Task: estimate the HSE06 result for Zn<sub>2</sub>AuCu (P4/mmm).
Answer: calculated E<sub>g</sub> 0.00 eV

Task: estimate the PBE0-1/3 result for Al7P2As3Sb2 (R3m) (-1.5% biaxial strain in the (10-10) plane).
Answer: calculated E<sub>g</sub> 1.87 eV

Task: estimate the DD-RSH-CAM result for AcAlTe2 (P21/m).
Answer: calculated E<sub>g</sub> 1.30 eV

Task: estimate the PBE0 result for MgAg<sub>2</sub>SnTe<sub>4</sub> (I-4) (+2.4% [100] uniaxial strain, lateral dimensions fixed).
Answer: calculated E<sub>g</sub> 1.67 eV

Task: estimate the MS-B86bl result for HfSn<sub>3</sub>Zr<sub>4</sub>N<sub>2</sub> (Fmmm).
Answer: calculated E<sub>g</sub> 0.00 eV

Q: What does GW (G0W0 from PBEsol) give for Rb<sub>2</sub>NaLiZn<sub>2</sub>Se<sub>4</sub> (C222)?
A: The calculated E<sub>g</sub> is 2.76 eV.

Q: What does r2SCAN give for VW (Cmme)?
A: The calculated E<sub>g</sub> is 0.00 eV.

Q: What does HISS give for Ca<sub>4</sub>NBiTe (Cmcm)?
A: The calculated E<sub>g</sub> is 1.64 eV.

Task: estimate the r2SCAN result for Ir<sub>2</sub>RhCu (Pmm2) (fixed Ir<sub>2</sub>RhPt cell).
Answer: calculated E<sub>g</sub> 0.00 eV

Q: What does HSE06 give for CuPbSeTe (Pmc21) (on the lattice of SnPbSeTe)?
A: The calculated E<sub>g</sub> is 0.00 eV.

Task: estimate the HSE06 result for trirutile-type MgBi<sub>2</sub>O<sub>6</sub> (+1% (001) biaxial strain).
Answer: calculated E<sub>g</sub> 1.18 eV
As measured, unstrained MgBi2O6 (P42/mnm) has an optical gap of 1.8 eV (diffuse reflectance).

Q: What does WC give for Ti<sub>2</sub>N<sub>2</sub>O (I4/mmm) (fixed Zr<sub>2</sub>N<sub>2</sub>O cell)?
A: The calculated E<sub>g</sub> is 0.73 eV.

Q: What does mBEEF give for ScCuIn (P6<sub>3</sub>/mmc)?
A: The calculated E<sub>g</sub> is 0.00 eV.

Task: estimate the r2SCAN0 result for B<sub>4</sub>PAsSb<sub>2</sub> (R3m).
Answer: calculated E<sub>g</sub> 1.83 eV

Q: What does SCAN give for MoZn<sub>2</sub>Ga (P4/mmm)?
A: The calculated E<sub>g</sub> is 0.00 eV.

Task: estimate the PBEsol result for KCN (Pnma) (remark: doubtful: two programs disagree under PBEsol).
Answer: calculated E<sub>g</sub> 5.49 eV